Simulation summary

Formula & Symmetry & Theory & Remark & m$_e$* [m_0] \\
\hline
CaCd$_2$C$_3$N$_6$ & #12 & AM05 & - & 0.88 \\
Cd$_4$TaNbN$_6$ & #5 & LDA & - & 0.48 \\
Cd2Sc2O5 & R3m & HSE06 & - & 0.37 \\
CsTlIn2I4 & P2/m & LDA & doubtful & 0.34 \\
SrMgAsI & #166 & rVV10 & - & 0.41 \\
Rb$_2$ScCl$_5$ & #123 & r2SCAN+D3(BJ)-ATM+SOC & doubtful & 2.58 \\
KAgSnF$_6$ & #149 & BLYP & - & 0.74 \\
SnWMoS$_6$ & #8 & rVV10 & doubtful: the gap is so narrow that the bands may be inverted & 0.81 \\
BaPbMo$_2$O$_8$ & #82 & PBEsol & - & 1.29 \\
Pb$_2$SnI$_6$ & #166 & r2SCAN+rVV10 & - & 0.38 \\
K$_2$CdGeCl$_6$ & #146 & PBEsol & - & 0.41 \\
CaMgTi$_2$O$_6$ & #146 & r2SCAN & - & 3.76 \\